According to HSE06, the zirconium-fluorine pair (ZrY–FO) in cubic Y2O3 (charge -1, spin 1/2, on the Y site with 6 O at a mean 2.28 Å, about C1 symmetry, nucleus: F with 3 Y at 2.27 to 2.38 Å, part of the defect, 2.31 Å from the atom with the most spin) (remark: in a test radical the isotropic part was over 25% off the all-electron value) has a principal ¹⁹F hyperfine value (smallest in size) of 7.61 MHz, a principal ¹⁹F hyperfine value (middle in size) of 10.0 MHz, a principal ¹⁹F hyperfine value (largest in size) of 14.9 MHz and a core-polarization part of the isotropic ¹⁹F hyperfine coupling of -1.13 MHz.